Computed values

DFT (PBEsol) predicts that Ag2ZnPbTe4 [I-42m, tetragonal] has a B0 of 45 GPa.

PET-OMat-S (machine-learned potential) predicts that BaAuMg2Si [I4mm, tetragonal] has a B0 of 47 GPa.

HSE06 hybrid DFT gives ordered PtAl0.25Ga0.75Ge [P-43m, cubic] a B0 of 133 GPa.

DFT (PBEsol) gives Ca3PBr3 [Pm-3m, cubic] a B0 of 40 GPa.

HISS gives LaCo2Si [R-3m] a B0 of 120 GPa.

DFT (PBEsol) predicts that Ni5PtCo2 [I4/mmm] has a B0 of 235 GPa.

SevenNet-0 (machine-learned potential) gives MoTa2VC3 [R3m, rhombohedral] a B0 of 182 GPa.

DFT (PBEsol) predicts that Hf2Mo [Cmcm] has a B0 of 135 GPa.

DFT (PBEsol) gives ZrInAl2 [P4/mmm] a B0 of 99 GPa.

DFT (PBEsol) gives PdAuIn2 [P-3m1, trigonal] a B0 of 100 GPa.

DFT (PBEsol) predicts that MgPbSSe [C2/m] has a B0 of 62 GPa.

DFT (PBEsol) predicts that KAlS2 [R-3m] has a B0 of 59 GPa.

DFT (PBEsol) predicts that ordered YHf0.75Zr0.25Pb [C2/m, monoclinic] has a B0 of 76 GPa.

PET-OMat-S (machine-learned potential) gives MgPb2SnSe4 [C2/m, monoclinic] a B0 of 49 GPa.

SevenNet-l3i5 (machine-learned potential) predicts that Sr2Pt2Si5Ge [Amm2] has a B0 of 91 GPa.

vdW-DF2 gives Sr2AuO2Cl [R-3m, rhombohedral] a B0 of 50 GPa.

DFT (PBEsol) gives Mg2ScPb [P4/mmm, tetragonal] a B0 of 54 GPa.

DFT (PBEsol) predicts that ordered Rh5Zn0.5Cd0.5 [I4/mmm, tetragonal] has a B0 of 244 GPa.

DFT (PBEsol) predicts that CaZrZnGa [F-43m, cubic] has a B0 of 74 GPa.

MACE-MPA-0+D3(BJ) (machine-learned potential) gives CaOBr [C2/m, monoclinic] a B0 of 21 GPa.

SevenNet-0 (machine-learned potential) predicts that MgAgZn2 [P4/mmm, tetragonal] has a B0 of 60 GPa.

DFT (PBEsol) gives ZrAuGa [F-43m, cubic] a B0 of 131 GPa.

DFT (PBEsol) gives Hg3Zn3Se3STe2 [Cm] a B0 of 53 GPa.

DFT-LDA predicts that half-Heusler NbIrGe [F-43m] has a B0 of 217 GPa.

DFT (PBEsol) gives AlSbO4 [I-4, tetragonal] a B0 of 17 GPa.

r2SCAN meta-GGA predicts that MoPt [P4/mmm, tetragonal] has a B0 of 296 GPa.

DFT (PBEsol) gives Ba3S2Se [P-3m1, trigonal] a B0 of 44 GPa.

DFT (PBEsol) gives Ti6PdIn [Pm-3, cubic] a B0 of 132 GPa.

MACE-MPA-0 (machine-learned potential) predicts that K2NbRuO6 [Fm-3m, cubic] has a B0 of 157 GPa.

rev-vdW-DF2 predicts that HfMoS3Te [P3m1, trigonal] has a B0 of 46 GPa.

DFT (PBEsol) predicts that Cd2Mg3ZnS6 [P1, triclinic] has a B0 of 62 GPa.

AM05 predicts that MgAl2Se4 [Fd-3m] has a B0 of 66 GPa.